Simulation summary

Compound, System, Theory, Remark, Result
OH-terminated amorphous SiO2 (4.1 OH nm⁻²), "reaction hexyne → C6H10(HO)* (in which the surface's Si-O bond parts, with what it took from the surface in brackets; hexyne = 3-hexyne), at a gas pressure of 10 Pa, in a 1.45 nm² simulation cell", transition-state theory on optB88-vdW//r2SCAN+rVV10, r2SCAN+rVV10 missed its lab check on sticking probabilities; one patch of a glass that a learned potential made; the slab has a lower form; with estimated vibrations, "log10 of net reaction events per site per second at 150 °C, disregarding competing reactions -12.6; log10 of net reaction events per site per second at 250 °C, disregarding competing reactions -10.4; log10 of net reaction events per site per second at 350 °C, disregarding competing reactions -8.9; log10 of net reaction events per site per second at 450 °C, disregarding competing reactions -8.0"
"amorphous Si3N4, surface groups: 4.3 NH2/nm² + 4.3 NH/nm²", "reaction [C2H2N3]* + Ru(tmm)(CO)3 → [C2H2N3]Ru(tmm)(CO)2* + CO (Ru(tmm)(CO)3 = tricarbonyl(trimethylenemethane)ruthenium) at a full inhibitor layer of 1,2,4-triazole (bound by triazole + NH2* → C2H2N3* + NH3; 3.4 per nm²), less one molecule per cell,, at a gas pressure of 10 Pa, in a 1.16 nm² simulation cell", transition-state theory on HSE06-D3(BJ)//r2SCAN+rVV10, "not checked against measurements; from a constrained structure, not a true saddle; its edge-sharing tetrahedra may be unusually reactive; one patch of a glass that a learned potential made; the separated products may be too high; the slab has a lower form; with estimated vibrations", "log10 of net reaction events per site per second at 150 °C, disregarding competing reactions -5.0; log10 of net reaction events per site per second at 250 °C, disregarding competing reactions -4.1; log10 of net reaction events per site per second at 350 °C, disregarding competing reactions -3.4"
clean (110) surface of tungsten, "reaction MoCl5 → MoCl4* + Cl* at a full inhibitor layer of CF3COOH (bound by CF3COOH → C2OF3* + O* + ½ H2; 3.4 per nm²), at a gas pressure of 10 Pa, in a 1.48 nm² simulation cell", transition-state theory on rev-vdW-DF2//r2SCAN+rVV10, "not checked against measurements; from a constrained structure, not a true saddle; the product can fall back, so it assumes a further step that takes 1 s; with estimated vibrations", "log10 of net reaction events per site per second at 250 °C, disregarding competing reactions -8.7; log10 of net reaction events per site per second at 400 °C, disregarding competing reactions -9.9; log10 of net reaction events per site per second at 550 °C, disregarding competing reactions -10.6"
bare Ru(0001), "reaction [C4H9S]* + MoCl5 → Cl* + [C4H9S]MoCl4 at a full inhibitor layer of butanethiol (bound by BuSH → C4H9S* + ½ H2; 5.7 per nm²), less one molecule per cell,, 1.57 nm² cell, gas at 10 Pa", transition-state theory on optB88-vdW//r2SCAN+rVV10, "not checked against measurements; from a constrained structure, not a true saddle; the adsorbed precursor is ionized, so this holds only at about one per cell; the separated products may be too high; the top may be a constrained point on the way into the layer; with estimated vibrations", "log10 of net reaction events per site per second at 250 °C, disregarding competing reactions -6.8; log10 of net reaction events per site per second at 400 °C, disregarding competing reactions -1.2; log10 of net reaction events per site per second at 550 °C, disregarding competing reactions 0.7"
OH-terminated amorphous HfO2 (6.7 OH nm⁻²), "reaction Hf(NMe2)4 → HfC8H24N4(H)* (in which the surface's O-H bond parts, with what it took from the surface in brackets; Hf(NMe2)4 = tetrakis(dimethylamido)hafnium) at a full inhibitor layer of butylphosphonic acid (bound by BuPO3H2 + OH* → PC4H10O3* + H2O; 3.3 per nm²), at a gas pressure of 10 Pa, in a 1.19 nm² simulation cell", transition-state theory on optB88-vdW//r2SCAN+rVV10, "not checked against measurements; a product has no bond to the surface, and might desorb; an unconfirmed saddle; one patch of a glass that a learned potential made; the product can fall back, so it assumes a further step that takes 1 s; with estimated vibrations", "log10 of net reaction events per site per second at 150 °C, disregarding competing reactions -21.7; log10 of net reaction events per site per second at 250 °C, disregarding competing reactions -21.5; log10 of net reaction events per site per second at 350 °C, disregarding competing reactions -21.4"
clean (110) surface of molybdenum, "reaction Ru(EtCp)2 → C14H17Ru* + H* (by C-H scission; Ru(EtCp)2 = bis(ethylcyclopentadienyl)ruthenium) at a full inhibitor layer of ethanol (bound by EtOH → C2H5O* + ½ H2; 5.9 per nm²), less one molecule per cell,, at a gas pressure of 10 Pa, in a 1.54 nm² simulation cell", transition-state theory on rev-vdW-DF2//r2SCAN+rVV10, not checked against measurements; assumes that the H is carried off; the reference layer relaxed to a lower form; with estimated vibrations, "log10 of net reaction events per site per second at 150 °C, disregarding competing reactions -5.9; log10 of net reaction events per site per second at 250 °C, disregarding competing reactions -5.1; log10 of net reaction events per site per second at 350 °C, disregarding competing reactions -4.5"
clean (111) surface of copper, "reaction Et2S → C4H9S* + H* (by C-H scission; Et2S = diethyl sulfide), at a gas pressure of 10 Pa, in a 0.88 nm² simulation cell", transition-state theory on optB88-vdW//r2SCAN+rVV10, r2SCAN+rVV10 missed its lab check on sticking probabilities; assumes that the H is carried off, "log10 of net reaction events per site per second at 150 °C, disregarding competing reactions -5.0; log10 of net reaction events per site per second at 250 °C, disregarding competing reactions -4.0; log10 of net reaction events per site per second at 350 °C, disregarding competing reactions -3.2; log10 of net reaction events per site per second at 450 °C, disregarding competing reactions -2.7"
"W native oxide, modeled as a-WO3 with 4.1 OH/nm²", "reaction O-H* + Mo(NtBu)2(NMe2)2 → O-Mo(NtBu)2(NMe2)* + HNMe2 (Mo(NtBu)2(NMe2)2 = bis(tert-butylimido)bis(dimethylamido)molybdenum), at a gas pressure of 10 Pa, in a 1.46 nm² simulation cell", transition-state theory on HSE06-D3(BJ)//r2SCAN+rVV10, r2SCAN+rVV10 missed its lab check on sticking probabilities; a structure isn't fully relaxed; an upper limit; no saddle was found; one patch of a glass that a learned potential made; other bonds change too; the product isn't quite the equation's, "log10 of net reaction events per site per second at 150 °C, disregarding competing reactions 4.2; log10 of net reaction events per site per second at 250 °C, disregarding competing reactions 4.1; log10 of net reaction events per site per second at 350 °C, disregarding competing reactions 4.1; log10 of net reaction events per site per second at 450 °C, disregarding competing reactions 4.0"
"Al2O3 (amorphous, 7.2 surface F per nm²)", "reaction aniline → NHPh* + H* (by N-H scission), at a gas pressure of 10 Pa, in a 1.11 nm² simulation cell", transition-state theory on optB88-vdW//r2SCAN+rVV10, "r2SCAN+rVV10 missed its lab check on sticking probabilities; includes a rearrangement of the surface; one patch of a glass that a learned potential made; the product can fall back, so it assumes a further step that takes 1 s; the slab has a lower form; with estimated vibrations", "log10 of net reaction events per site per second at 150 °C, disregarding competing reactions -17.6; log10 of net reaction events per site per second at 250 °C, disregarding competing reactions -14.2; log10 of net reaction events per site per second at 350 °C, disregarding competing reactions -12.0; log10 of net reaction events per site per second at 450 °C, disregarding competing reactions -10.8"
TiN(100) (clean surface), "reaction RuCp2 → C10H9Ru* + H* (by C-H scission, on the surface's metal atoms; RuCp2 = bis(cyclopentadienyl)ruthenium) at a full inhibitor layer of acetic acid (bound by AcOH → C2H3O2* + ½ H2; 5.6 per nm²), less one molecule per cell,, at a gas pressure of 10 Pa, in a 1.78 nm² simulation cell", transition-state theory on rev-vdW-DF2//r2SCAN+rVV10, "not checked against measurements; assumes that the H is carried off; from a constrained structure, not a true saddle; other bonds change too; with estimated vibrations", "log10 of net reaction events per site per second at 150 °C, disregarding competing reactions -7.6; log10 of net reaction events per site per second at 250 °C, disregarding competing reactions -5.9; log10 of net reaction events per site per second at 350 °C, disregarding competing reactions -4.7"
2×1-reconstructed Si(100) with both atoms of each dimer terminated by one H apiece, "reaction Si-H* + MoO2Br2 → Si-Br* + MoHO2Br, at a gas pressure of 10 Pa, in a 1.18 nm² simulation cell", transition-state theory on r2SCAN+rVV10, this method missed its lab check on sticking probabilities; with estimated vibrations, "log10 of net reaction events per site per second at 150 °C, disregarding competing reactions -8.6; log10 of net reaction events per site per second at 250 °C, disregarding competing reactions -7.1; log10 of net reaction events per site per second at 350 °C, disregarding competing reactions -6.1; log10 of net reaction events per site per second at 450 °C, disregarding competing reactions -5.4"
Cu2O(100) with 5.6 bridging OH per nm² (a model of copper's native oxide), "reaction [C4H9S]* + Ru(tmm)(CO)3 → [C4H9S]Ru(tmm)(CO)2* + CO (Ru(tmm)(CO)3 = tricarbonyl(trimethylenemethane)ruthenium) at a full inhibitor layer of butanethiol (bound by BuSH + OH* → C4H9S* + H2O; 5.6 per nm²), 1.43 nm² cell, gas at 10 Pa", transition-state theory on r2SCAN+rVV10, "not checked against measurements; from a constrained structure, not a true saddle; the final products' energy is unknown; with estimated vibrations", "log10 of net reaction events per site per second at 150 °C, disregarding competing reactions -68.3; log10 of net reaction events per site per second at 250 °C, disregarding competing reactions -55.4; log10 of net reaction events per site per second at 350 °C, disregarding competing reactions -46.6"
bare Co(0001), "reaction [C4H9S]* + Ru(EtCp)2 → EtCp* + [C4H9S]Ru(EtCp) (Ru(EtCp)2 = bis(ethylcyclopentadienyl)ruthenium) at a full inhibitor layer of butanethiol (bound by BuSH → C4H9S* + ½ H2; 6.1 per nm²), 1.47 nm² cell, gas at 10 Pa", transition-state theory on rev-vdW-DF2//r2SCAN+rVV10, "not checked against measurements; a structure isn't fully relaxed; a surface atom is drawn up, over an unknown barrier; an inhibitor lifts off the surface, over an unknown barrier; from a constrained structure, not a true saddle; the final products' energy is unknown; with estimated vibrations", "log10 of net reaction events per site per second at 150 °C, disregarding competing reactions -79.7; log10 of net reaction events per site per second at 250 °C, disregarding competing reactions -64.7; log10 of net reaction events per site per second at 350 °C, disregarding competing reactions -54.5"
"AlN(0001), with NH2 on three in four of the top Al atoms and NH3 on the rest, carrying the product of N-H* + MoOCl4 → N-MoOCl3* + HCl", "reaction MoOCl3* + H2 → MoHOCl2* + HCl, 1.00 nm² cell, gas at 10 Pa", transition-state theory on optB88-vdW//r2SCAN+rVV10, not checked against measurements; the polar slab has an unscreened field; the precursor's own reaction is doubtful; the reference surface relaxed to a lower form, "log10 of net reaction events per site per second at 150 °C, disregarding competing reactions -11.4; log10 of net reaction events per site per second at 250 °C, disregarding competing reactions -8.1; log10 of net reaction events per site per second at 350 °C, disregarding competing reactions -6.0; log10 of net reaction events per site per second at 450 °C, disregarding competing reactions -4.5"